DFT-LDA run on wurtzite AlN with Yb on 4.17% of the cation sites, stress-free, one quasi-random Al46Yb2N48 cell, single domain (remark: not checked against measurements) finished: piezoelectric tensor component e33 = 1.72 C/m², piezoelectric tensor component e31 = -0.68 C/m², piezoelectric tensor component e15 = -0.37 C/m², piezoelectric stress constant e31,f of a clamped thin film = -1.28 C/m²
r2SCAN+rVV10 run on wurtzite AlN with Zn on 25% of the cation sites and Zr on 25% of the cation sites, stress-free, one quasi-random Al24Zn12Zr12N48 cell, single domain (remark: not checked against measurements) finished: piezoelectric tensor component e33 = 2.74 C/m², piezoelectric tensor component e31 = -0.59 C/m², piezoelectric tensor component e15 = -0.30 C/m², piezoelectric stress constant e31,f of a clamped thin film = -2.24 C/m²
DFT (PBEsol) run on polar orthorhombic HfO₂ (space group 29) with cation-site La at 6.25% and compensating O vacancies on 1.56% of the O sublattice, ε_biax = +3%, (001) film, one Hf₃₀La₂O₆₃ SQS, monodomain, axes: 1 long, 3 along P (P = 0 in fluorite) (remark: not checked against measurements) finished: piezoelectric tensor component e33 = -2.98 C/m², piezoelectric tensor component e31 = -5.36 C/m², piezoelectric tensor component e32 = -2.86 C/m², piezoelectric tensor component e15 = -1.02 C/m², piezoelectric tensor component e24 = 0.11 C/m²
HSE06 hybrid DFT run on Li and Ga co-doped wurtzite ZnO (4.17% and 4.17% of cation sites, respectively), unstressed single-domain crystal, disorder represented by a single Zn₄₄Li₂Ga₂O₄₈ quasirandom cell (remark: not checked against measurements) finished: piezoelectric tensor component e33 = 1.15 C/m², piezoelectric tensor component e31 = -0.56 C/m², piezoelectric tensor component e15 = -0.42 C/m², piezoelectric stress constant e31,f of a clamped thin film = -1.10 C/m²